Computed values

Q: What does PBEsol give for rhombohedral Ir<sub>3</sub>RuSe<sub>8</sub> (R-3)?
A: The energy of mixing from RuSe2 and IrSe2 in the Pa-3 structure is 1.584 meV/atom.